{"formula": "α-cristobalite SiO2(101) with 4.9 Si-H per nm²", "case": "etch step (*O)3SiH + HF(g) + HF(g) → (*O)3SiF + HF(g) + H2(g) (HF replacing H, with a second HF as the proton's relay), 1.63 nm² cell", "xc": "HSE06-D3(BJ)//r2SCAN+rVV10 with a ωB97M-V cluster correction", "remark": "not checked against measurements", "co-adsorption energy of both molecules before reaction (negative if bound) [eV]": -0.62, "reaction energy (from the separated reactants to the separated products) [eV]": -1.41, "reaction energy (from the separated reactants to the adsorbed products, before desorption) [eV]": -1.72, "desorption energy of both gaseous products [eV]": 0.31}